At the HSE06 + a hydrogenic model with r2SCAN's band mass level, a substitutional boron impurity at the zinc site in ordered inverse spinel zinc orthostannate in P4₁22 (on the 4a site with 6 O neighbours at a mean 2.13 Å) (remark: the host's gap may be too narrow; this method missed its lab check) shows a transition level above valence band (+1/0) of 3.30 eV and a transition level below conduction band (+1/0) of 0.03 eV.
According to r2SCAN+rVV10+SOC, Y on Mo's site in free-standing monolayer 2H-MoSe2 (remark: its spin or shape changed in this method; such values missed their lab check) has a transition level above valence band (0/-1) of 0.64 eV, a transition level below conduction band (0/-1) of 0.82 eV, a transition level relative to the vacuum level (0/-1) of -4.84 eV, a transition level above valence band (-1/-2) of 1.48 eV, a transition level below conduction band (-1/-2) of -0.02 eV and a transition level relative to the vacuum level (-1/-2) of -4.00 eV.